DFT results

Cu3TaTe4 [P-43m] by r²SCAN → E$_f$ -0.33 eV/atom
La$_3$Ga$_3$Mo$_2$O$_{12}$ [Ia$\bar{3}$d] by HSE → computed minimum vertical gap between the valence and conduction bands 2.28 eV, computed band gap with SOC 2.26 eV, ρ 6.32 g/cm³, signed distance to the hull of all other phases (positive above) 15 meV/atom
Ti4Sn11WO32 [Fmm2] by r2SCANh → mean atomic volume 11.5 Å3/atom
delafossite copper scandium oxide [R$\bar{3}$m] by HSE06 with spin-orbit coupling where it matters, at 300 K → HSE06 electron DOS mass 1.80 m_e
NiRhAl2 [Fm-3m], (111) surface, no spin by GGA-PBEsol → specific surface energy 1.96 J/m2
(0 1 1) BaSrSn surface [Pnma] by GGA-PBEsol → specific surface energy 0.57 J/m2
Sc3CO2 [P-3m1] by r²SCAN → K$_0$ 168 GPa
AgMgZnAlTe$_4$ [I$\bar{4}$], neutral missing Te atom, Te-rich by r²SCAN → formation enthalpy 2.93 eV
Na2NbSbO6 [R-3] by r²SCAN → mean atomic volume 11.7 Å3/atom
NbZnAl$_2$ [P4/mmm] by r²SCAN → ρ 5.76 g/cm³, signed distance to the hull of all other phases (positive above) 69 meV/atom, E$_{coh}$ per atom 4.11 eV/atom, N(E$_F$) 0.37 per eV per atom
LiGeVO4 [Imma] by r2SCAN+U → ρ 4.74 g/cm³, signed distance to the hull of all other phases (positive above) -17 meV/atom
(1 1 0) manganese metasilicate clinopyroxene surface by r2SCAN+U → specific surface energy 0.84 J/m2
Sc$_2$Al$_2$Si$_{11}$C$_{11}$O$_6$ [P3m1] by DD-r2SCANH → energy by which the lowest direct gap exceeds the band gap with the DD-r2SCANH functional 0.39 eV
wurtzite BeSe [P63mc] by r²SCAN → magnetization M 0.00 μB per atom
Hg₈Mg₇ReS₈Se₈ [R3m, No. 160] by r2SCAN+rVV10 → ρ 5.77 g/cm³, signed distance to the hull of all other phases (positive above) 219 meV/atom, E$_{coh}$ per atom 2.97 eV/atom
BiZn$_6$IO$_{12}$ [R$\bar{3}$] by r2SCAN+rVV10 → E$_f$ -1.27 eV/atom